Simulation summary

wurtzite ZnS (P63mc), started as wurtzite | DFT-PBE | energy relative to the R3m (form 1) phase 1.86 meV per atom
InB3N4 (P3m1) | revPBE+D3(BJ) | N(E) within ~0.2 eV of E_F 0.196 states/eV per atom
cobaltous oxide (CoO) (I-4m2), +1.2% [110]/[001] shear strain | DFT-PBE | average nearest-neighbor distance ⟨d_NN⟩ 1.948 angstrom | distance from cobalt to the closest atom in its first coordination shell 1.948 angstrom | longest Co bond length in the first coordination shell 1.952 angstrom
body-centered tetragonal zinc monoxide, (001) biaxial strain, ε = +3% | revPBE+D3(BJ) (remark: doubtful) | average electronic part of the relative permittivity 4.789 | static refractive index n(0) averaged over directions 2.188 [expt.: unstrained ZnO (hexagonal): refractive index 2.01 (powder, pigment); unstrained ZnO (wurtzite, P63mc): electronic permittivity 3.73 (300 K, square of refractive index)]